Compound & System & Functional & Remark & ¹⁷O quadrupolar coupling constant C_Q [MHz] & EFG tensor asymmetry \\
\hline
amorphous InGaZnO$_{4}$ (a-InGaZnO$_{4}$) & O atom (bonded to 1 In and 2 Ga at 1.86 to 2.15 Å), quenched structure 3, no defects & DFT (r2SCAN) & such values missed their lab check; a learned potential made the glass; the sign means little, as η is near 1 & -4.12 & 0.93 \\